DFT results

We ran ωB97M-V/SMD//B3LYP-D4 on the aqueous cleavage of the Si-O bond of Si(OH)3-OCH3 (a cluster model of deposited SiO2) by OH⁻ (3 additional explicit water molecules, 1 M etchant, associative mechanism) (remark: this method missed its lab check) and found that its gas-phase electronic contribution to the activation free energy at 25 °C is 48.7 kJ mol⁻¹, its solvation part of ΔG_act (continuum model, T = 25 °C) is 2.1 kJ mol⁻¹, its ZPE contribution to ΔG‡ at 25 °C is -5.4 kJ mol⁻¹, its thermal enthalpy component of the free energy barrier at 25 °C is -1.9 kJ mol⁻¹ and its entropic contribution (−TΔS‡) to the Gibbs free energy of activation at 25 °C is 4.0 kJ mol⁻¹. We ran PBEsol + Boltzmann transport with a constant mean free path on hcp Re (P63/mmc) (r2SCAN structure) (remark: not checked against measurements; the lattice has imaginary phonons at 295 K in one or more functionals) and found that its orbital MR (B ⊥ I, Bλ = 100 T nm, three-axis average) is 1.1 %, its orbital MR (B ⊥ I, Bλ = 1000 T nm, three-axis average) is 27 %, its orbital magnetoresistance with field parallel to current (average of three axes, B times mean free path = 100 T nm) is 0.51 % and its orbital magnetoresistance with field parallel to current (average of three axes, B times mean free path = 1000 T nm) is 12 %. When a Hf atom (in C12H33HfN4; bonded to 4 N, and to 2 O of the surface) of reacted Hf(NEtMe)4 (turned into C12H33HfN4 (with H from the slab, on O and Zr)) on hydroxylated (-111) surface of monoclinic ZrO2 with 4.5 bridging OH groups per nm² (coverage = 0.75/nm2) is calculated with PBEsol ΔSCF on r2SCAN+rVV10 geometries (remark: its lab check passed, but had no case like this; its calibration, in a metal, may not carry over; other products may be lower; less sure for a transition metal in a compound), the Hf 4f7/2 XPS peak position on a binding-energy scale zeroed at the adsorbate-free surface's vacuum level and calibrated with one measured line is 20.35 eV. We ran LAK with a full core hole on r2SCAN geometries on an O atom (neighbours Ga at 1.94 Å (which has 5 O), Zn at 1.97 Å (4 O), Zn at 2.09 Å (4 O), In at 2.16 Å (5 O)) in low-density amorphous InGaZnO4 (5.24 g/cm³) (defect-free, melt-quenched sample 1, broadened by 1 eV, energy scale aligned to the experimental peak of ZnO) (remark: such values missed their lab check; a learned potential made the glass) and found that its leading-edge position of the O K-edge XAS at σ_abs = 0.25 Mb is 531.78 eV, its E_centroid (O K-edge XAS, 528–548 eV) is 538.80 eV, its position of the 1st of 3 absorption peaks at the O K edge is 534.0 eV, its energy of the 2nd of 3 maxima in the oxygen K-edge X-ray absorption spectrum is 537.1 eV and its oxygen K-edge NEXAFS peak position (3rd peak out of 3) is 541.5 eV. When Al on Pd's site paired with one Pd vacancy in Pd2Al3 (P-3m1) is calculated with DFT (PBEsol) (remark: not checked against measurements), the complex binding energy for Pd vacancy and Al on Pd's site (positive means attraction) is 0.21 eV. When the reaction RuH2(PF3)2* → RuH2(PF3)* + PF3* on Ru(0001) is calculated with r2SCAN+rVV10//rev-vdW-DF2 (remark: this method puts whole depositions too far uphill; a ligand is bound by another atom than usual), the energy change of the surface reaction, each species adsorbed on its own is 0.05 eV. We ran PBEsol on HSE06 geometries on the Ga_Hf defect in ordered Hf0.5Zr0.5O2 (Pc, monoclinic) (polar orthorhombic phase, Hf and Zr in alternate (001) planes, charge 0, spin 1/2, about C1 symmetry, nucleus: Hf with 7 O at 2.03 to 2.28 Å, 4.7 Å from the atom with the most spin) (remark: a lower, rearranged state exists) and found that its N↑ − N↓ in the atom's Voronoi cell is 0.001 electrons. We ran HSE06 hybrid DFT on the Ti_i defect in c-boron nitride (remark: a lower state may be missing; not converged with the cell's size; less sure for a partly filled d or f shell; the host's gap may be too narrow; this method missed its lab check) and found that its (0/1-) CTL above the VBM is 5.26 eV and its (0/1-) CTL below the CBM is 0.53 eV. We ran ωB97M-V//ωB97X-D3(BJ) on the reaction SbHF⁺(g) → SbH⁺(g) + F(g) (remark: not checked against measurements) and found that its ΔE of dissociation at 0 K is 4.12 eV. When an unsupported w-ZnO(11-20) film (P6_3mc, 10 cation layers) (lateral cell dimensions optimized, as-cut areas used, no adsorbates) is calculated with r2SCAN+rVV10 (remark: not checked against measurements), the average bond distance in metal layer 1 counting inward from the surface (mean of top and bottom) is 1.890 Å, the average bond distance in metal layer 2 counting inward from the surface (mean of top and bottom) is 1.968 Å, the average bond distance in metal layer 3 counting inward from the surface (mean of top and bottom) is 1.975 Å, the average bond distance in metal layer 4 counting inward from the surface (mean of top and bottom) is 1.972 Å and the average bond distance in metal layer 5 counting inward from the surface (mean of top and bottom) is 1.971 Å. We ran DFT (PBEsol) on Ba2HfO4 (I4/mmm, tetragonal) and found that its total (electronic + ionic) dielectric constant (at 0 K) is 35. When an inhibitor layer of bis(dimethylamino)dimethylsilane (bound by SiMe2(NMe2)2 + H* → SiC4H12N* + C2H7N) on OH-terminated amorphous HfO2 (6.7 OH nm⁻²) (1.19 nm² of surface per supercell) is calculated with optB88-vdW//r2SCAN+rVV10 (remark: r2SCAN+rVV10 missed its lab check on layers' densities and losses; one patch of a glass that a learned potential made; sensitive to the site; the full layer is bonded otherwise than a lone molecule), the maximum coverage before sites run out or added molecules gain over 0.6 eV less than the first is 1.7 molecules per nm².